Calculations on Cu4 F18 Mn5 (space group C2, no. 5) with r²SCAN yield a largest local moment of 4.10 μB, a saturation magnetisation μ_0M_s of 0.75 T and a ferromagnetic stabilization energy relative to the lowest competing magnetic order of -13 meV per magnetic atom.

With r2SCAN+U+rVV10, we obtain for Cl5 Fe1 Rb2 (space group Cm, no. 8) a largest local moment of 3.96 μB, a saturation magnetisation μ_0M_s of 0.00 T and a ferromagnetic stabilization energy relative to the lowest competing magnetic order of -35.2 meV per magnetic atom.